DFT results

1. AgAcSeO6 (space group P312): MACE-MPA-0 (machine-learned potential) volume 14.6 Å³ per atom